Computed values

We ran r2SCAN meta-GGA on monoclinic SrMn4Be10As10 (space group C2/m, no. 12) and found that its compression modulus is 79 GPa.
When rhombohedral Cu8Co7AlO16 (space group R-3m, no. 166) is calculated with r2SCAN+U, the E_form is -1.23 eV per atom.
We ran r2SCAN+rVV10 on trigonal DyMg2S3 (space group P-3m1, no. 164) and found that its energy width ΔE of the transparent range above the lowest plasmon resonance is 0.21 eV, its hyperbolic window width ΔE is 1.08 eV, its C*_ab is 10, its L* value is 43, its red–green coordinate a* is 10 and its CIELAB b* is -3.
We ran Meep, on r2SCAN with the gap of HSE06 on rhombohedral HfGeCl6 (space group R3, no. 146) and found that its WGP extinction ratio at 193 nm is 22.9 dB and its wire-grid polarizer transmittance at 193 nm is 34 %.
We ran Boltzmann equation in PET-OMat, on a structure that the potential relaxed and DFT didn't on V4O9 (space group P-6c2) (temperature: 300) and found that its Tr(κ_L)/3 at 300 K (BTE, ML interatomic potential) is 1.42 W/(m K), its κ_ph at 300 K along the most thermally conductive direction, from the BTE using a machine learning potential (MLP) is 2.20 W/(m K), its min. principal κ_L (300 K, BTE, MLIP) is 1.04 W/(m K), its lattice thermal conductivity anisotropy ratio κ_max/κ_min at 300 K (BTE, machine-learned potential) is 2.11, its MLIP-BTE average κ_lat at 300 K with no isotope scattering is 1.43 W/(m K) and its average phonon broadening relative to mode frequency at 300 K from the BTE with a machine-learning force field is 5.52 %.
When tetragonal Nb2MoSb3Te4 (space group I-42m, no. 121) is calculated with r2SCAN+rVV10, the density is 8.26 g/cm³ and the cohesive energy is 4.10 eV per atom.
When Mo3N4H (space group P3m1) is calculated with DFT (PBEsol), the mean atomic volume is 9.4 Å3/atom.
When tetragonal AuBS2 (space group I-42d, no. 122) is calculated with r2SCAN meta-GGA, the net magnetic moment μ is 0.00 μ_B/atom.